Simulation summary

Task: estimate the HISS result for a Mo dopant on a Hf site in monoclinic hafnium(IV) oxide (net spin 2 μB at charge 0 and 3 μB at charge -1) (remark: such values missed their lab check).
Answer: lattice relaxation energy in charge state 0, starting from the relaxed structure of charge state -1 1.39 eV, Huang–Rhys factor S for relaxation in charge state 0 from the geometry of charge state -1 32, effective vibrational energy ħΩ of the charge 0 state along the 0/-1 configuration coordinate 39 meV, lattice relaxation energy in charge state -1, starting from the relaxed structure of charge state 0 1.54 eV, Huang–Rhys factor S for relaxation in charge state -1 from the geometry of charge state 0 43 and effective vibrational energy ħΩ of the charge -1 state along the 0/-1 configuration coordinate 32 meV

Q: What does r²SCAN give for a Ga atom (neighbours O at 1.81, 1.83 and 1.86 Å; H at 1.63 Å; nearest metal Zn at 2.69 Å; 1.63 Å from the defect) at an O vacancy holding one H (charge +1; as H on metal; the missing O was bonded to 1 In, 1 Ga and 1 Zn; nearest metals Zn at 2.0 Å, Ga at 2.0 Å, In at 2.5 Å, Ga at 2.7 Å and Ga at 3.1 Å) in InGaZnO4 in the amorphous phase (remark: not checked against measurements; a learned potential made the glass; without the cell's charged background, about 0.2 eV higher per unit of positive charge; with the core hole its sign may differ)?
A: The initial-state chemical shift of the Ga 1s binding energy from its mean in the defect-free film is 0.23 eV and the change in the atom's initial-state Ga 1s binding energy on introducing the defect is 0.41 eV.

Task: estimate the TASK on r2SCAN+rVV10 geometries result for a ferroelectric o-phase (Pca21) Hf0.5Zr0.5O2 (001) layer between two grounded W (110) contacts (8 cation planes thick, ordered alloy, bcc W strained to fit the film, abrupt single-domain model, polarization counted from cubic fluorite, with 1/6 O added for each outermost cation at its top interface, polarized toward the top interface) (remark: not checked against measurements).
Answer: out-of-plane electric field in the film (negative when opposite to the polarization) 1.7 MV/cm

Task: estimate the RPBE result for a 2-atom Mo cluster on Ru(0001), with a full layer of H in fcc hollows (lowest form found, including any reaction with the surface) (remark: the same calculation in r2SCAN+rVV10 missed its lab check; it reacts with the surface, and a lower structure may well be missing).
Answer: cluster binding energy per atom vs. separated adatoms on the surface (positive = bound) 0.79 eV, E_form per atom (vs. bulk metal) 1.63 eV and average binding energy per atom of the supported cluster, free-atom reference (positive = bound) 4.02 eV

Task: estimate the HSE06 result for a Cu dopant on a Ga site in wurtzite gallium mononitride.
Answer: nearest-neighbor Cu-N distance (charge state -2) 2.04 Å and magnitude of the Cu displacement from its lattice site for defect charge -2 0.08 Å

Q: What does r2SCAN + T-matrix and Boltzmann transport give for an As dopant on an O site in B4 zinc monoxide (charge -1, no free-carrier scattering, 1e20 defects/cm³, averaged over directions) (remark: this method missed its lab check on dopants that give free carriers; the defect's scattering is probably a little low)?
A: The lattice thermal conductivity κ_L at 200 K is 40.2 W m⁻¹ K⁻¹, the lattice thermal conductivity κ_L at 400 K is 21.6 W m⁻¹ K⁻¹ and the lattice thermal conductivity κ_L at 600 K is 14.6 W m⁻¹ K⁻¹.

Task: estimate the RPBE//r2SCAN+rVV10 result for the reaction Si2H6(g) → SiH3* + SiH3* (dissociative adsorption) at the two atoms of one dimer (bare Si and bare Si) on H-terminated Si(001)-(2×1) apart from the reaction site, with one Sb atom in the nearest equivalent top-layer site not bonded to the reaction site (no H on Sb, 2.36 nm² cell) (remark: not checked against measurements).
Answer: pre-reaction adsorption energy, negative when bound 0.12 eV and reaction energy relative to the separated reactants -1.89 eV

Q: What does HSE06+rVV10 on r2SCAN+rVV10 geometries give for one Sc atom on free-standing monolayer 1H-WSe2 with one W vacancy (remark: the same calculation in r2SCAN+rVV10 missed its lab check)?
A: The E_ads at the most favorable site, referenced to the isolated atom, positive for binding is 10.64 eV, the transition-state energy relative to the isolated atom, for passage through the sheet is -5.74 eV, the energy at the most stable site relative to an adatom on the pristine sheet is -9.46 eV and the energy at the through-sheet saddle point with respect to an adatom on the defect-free sheet is -4.56 eV.

Q: What does CCSD(T)//ωB97X-D3(BJ) give for the gas-phase reaction e + SiHCl2Br → SiHClBr + Cl⁺ + 2e (remark: not checked against measurements)?
A: The reaction threshold energy from thermochemistry at 0 K is 17.57 eV.

Task: estimate the LAK on r2SCAN geometries result for a Zn atom (with a share of the trapped electrons; neighbours O at 1.98, 2.06 and 2.15 Å; nearest metal Zn at 2.44 Å; 1.75 Å from the defect) at an O vacancy holding one H (charge -1; as H on metal; the missing O was bonded to 4 Zn; nearest metals Zn at 1.3 Å, Zn at 1.7 Å, Zn at 1.7 Å, Zn at 2.8 Å and In at 3.3 Å) in amorphous indium zinc oxide with an atomic In:Zn ratio of 1:3 (remark: such values missed their lab check; a learned potential made the glass; it may ionize in a larger cell; metals trap two of the electrons, and in HSE06 such forms are almost never as stable as charge +1; includes a lasting rearrangement of the glass).
Answer: nuclear quadrupole coupling constant C_Q of ⁶⁷Zn -22.9 MHz and η_Q 0.38

Task: estimate the HSE06 (relaxed in HSE06) + transition-state theory with r2SCAN prefactors result for hydrogen interstitial (H_i) in amorphous In-Zn oxide with In:Zn = 5:1 (174-atom sample no. 1) (remark: a learned potential made the glass; the activation energy is too high, to judge by measurements).
Answer: common logarithm of the defect's diffusion coefficient in cm² s⁻¹, charge state +1, 100 °C -17.0, common logarithm of the defect's diffusion coefficient in cm² s⁻¹, charge state +1, 200 °C -13.9, common logarithm of the defect's diffusion coefficient in cm² s⁻¹, charge state +1, 300 °C -11.9 and common logarithm of the defect's diffusion coefficient in cm² s⁻¹, charge state +1, 400 °C -10.5

Q: What does r2SCAN-D4//ωB97X-D3(BJ) give for the reaction SiBr2(g) → SiBr(g) + Br(g) (remark: not checked against measurements)?
A: The bond cleavage energy at 0 K is 3.72 eV.

Q: What does ωB97M-V//ωB97X-D3(BJ) give for the gas-phase dissociative ionization e⁻ + InMe2(NEtMe) → InMe2⁺ + NEtMe + 2 e⁻ (remark: not checked against measurements)?
A: The reaction threshold energy from thermochemistry at 0 K is 8.48 eV.

Task: estimate the r2SCAN+rVV10 result for ferroelectric t-BaTiO3(001) (space group P4mm) between O-terminated RuO2(110) electrodes in short circuit (11 cation planes thick, ending in BaO, rutile RuO2 strained to fit the film, single domain, planes counted from the interface that the polarization points away from) (remark: not checked against measurements; an interface reacted).
Answer: average cation charge from Bader analysis in cation layer 7 1.56 e, average cation charge from Bader analysis in cation layer 8 2.29 e, average cation charge from Bader analysis in cation layer 9 1.56 e, average cation charge from Bader analysis in cation layer 10 2.25 e and average cation charge from Bader analysis in cation layer 11 1.59 e

Task: estimate the ωB97M-V without VV10//ωB97X-D3(BJ) result for gaseous MoF2Cl2 (name: dichlorodifluoromolybdenum) (remark: not checked against measurements).
Answer: average static electronic dipole polarizability 10.2 Å³

Task: estimate the PBEsol on rescaled r2SCAN geometries result for an extra F atom in amorphous Ta2N (in one cell, at the highest saddle of the easiest endless path, with nearby atoms Ta 2.08, Ta 2.10, Ta 2.12, N 2.38, Ta 2.54 Å away, without zero-point energy) (remark: not checked against measurements; a most stable site has a host atom moved to another place, and a lower one may have been missed; for H in metallic glasses such barriers are mostly above the measured ones; a learned potential made the glass).
Answer: diffusion activation energy 2.73 eV

Task: estimate the LDA result for B-doped wurtzite GaN with B on 16.7% of cation sites ((0001) film at +3% biaxial strain, one quasi-random Ga40B8N48 cell, uniform polarization reversal through the layered hexagonal structure) (remark: not checked against measurements).
Answer: energy barrier for polarization reversal 380.0 meV per formula unit and reaction energy of polarization switching, E_final − E_initial, without dopant rearrangement 4.2 meV per formula unit

Task: estimate the r²SCAN result for an O atom (bonded to 3 In and 1 Zn; 2.83 Å from the defect) at an O vacancy holding two H (charge 0; as two H on metals; the missing O was bonded to 2 In, 1 Ga and 1 Zn; nearest metals Zn at 1.9 Å, In at 2.2 Å, Ga at 2.3 Å, In at 2.6 Å and Zn at 3.1 Å) in a-In–Ga–Zn–O with cation ratio In:Ga:Zn = 2:1:2 (remark: such values missed their lab check; a learned potential made the glass; includes a lasting rearrangement of the glass).
Answer: ¹⁷O C_Q 3.09 MHz and η_Q 0.40

Q: What does ωB97M-V//ωB97X-D3(BJ) give for e + CF2=CH → F + C2HF+ + 2e (dissociative ionization, gas phase) (parent molecule: 2,2-difluorovinyl radical) (remark: not checked against measurements)?
A: The reaction threshold energy from thermochemistry at 0 K is 13.71 eV.

Q: What does RPBE//rev-vdW-DF2 give for N2* → 2 N* on B-precovered Mo(110) (23.2 B/nm²) (1.12 nm² cell) (remark: not checked against measurements)?
A: The ΔE_r (each adsorbed species calculated separately) is -2.12 eV.

Q: What does B2GP-PLYP-D3(BJ)//ωB97X-D3(BJ) give for the reaction ReO3(OH)(g) → ReO2(OH)(g) + O(g) (remark: not checked against measurements)?
A: The bond cleavage energy at 0 K is 6.09 eV.

Q: What does r2SCAN + harmonic transition-state theory give for a near-interface Ge dangling bond backed by three Ge, GeO2 on Ge(001) (0.9 Å into the Ge from interface 1, total charge 0, reaction: Ge-H + H′2 → Ge-H′ + HH′) (remark: one path at one site in one model; only H's modes are counted; no tunnelling; not checked against measurements)?
A: The forward H/D kinetic isotope effect at 125 °C is 3.2, the forward H/D kinetic isotope effect at 400 °C is 2.5, the kinetic isotope effect on the reverse rate constant, k_H/k_D, at 125 °C is 2.9 and the kinetic isotope effect on the reverse rate constant, k_H/k_D, at 400 °C is 2.4.

Task: estimate the LAK on r2SCAN geometries result for an O atom (bonded to 1 In, 1 Ga and 2 Zn at 1.89 to 2.47 Å) in a-In–Ga–Zn–O with cation ratio In:Ga:Zn = 2:1:1 (defect-free, quenched sample 6) (remark: such values missed their lab check; a learned potential made the glass).
Answer: ¹⁷O C_Q 4.34 MHz

Task: estimate the ωB97M-V/SMD//B3LYP-D4 result for the Si–O bond-breaking step in the wet etching of SiO2 (modeled by the Si(OH)3-OSiH3 cluster) by CH3COOH(aq) (3 further explicit waters, etchant at 1 mol/L, associative path) (remark: this method missed its lab check).
Answer: gas-phase electronic contribution to ΔG‡ at 25 °C 2.1 kJ mol⁻¹, contribution of implicit solvation to the free energy of activation at 25 °C 2.0 kJ mol⁻¹, ZPE part of the Gibbs barrier (25 °C) 13.9 kJ mol⁻¹, thermal enthalpy term ΔH‡_therm of the Gibbs energy of activation at 25 °C -6.5 kJ mol⁻¹ and entropy term (-TΔS) of the free energy barrier at 25 °C 67.7 kJ mol⁻¹